Calculated properties

PBEsol predicts that monoclinic HfTa₄Fe [C2/m] (remark: without LO-TO splitting) has a top zone-centre optical mode of 207 cm-1.
LDA gives MnPtAu2 [P4/mmm] (remark: not the ground state) a V/N of 15 Å3/atom.
PET-OMat-S (machine-learned potential) predicts that orthorhombic Pt₃Co₂ [Cmmm] (remark: without LO-TO splitting) has a top zone-centre optical mode of 270 cm-1.
r2SCAN+D3(BJ) predicts that monoclinic Sn₂PtS₆ [C2/m] (at p = 6 GPa) has a theoretical Eg^dir of 1.575 eV.
r2SCAN+D3(BJ) predicts that monoclinic PdGeTe₄ [P2/m] has a theoretical energy gap of 0.0 eV.
optB88-vdW predicts that tetragonal Cs₄CrS₄ [I4̄2m] has a magnetization M of 0.2 μ_B/atom.
r²SCAN gives orthorhombic Ti₅Co₆Cu [Immm] a DOS within ~0.4 eV of EF of 0.841 states/eV per atom.
LDA gives monoclinic Zr₄FeNiAs₂ [Pm] a DOS within ~0.2 eV of EF of 0.816 states/eV per atom.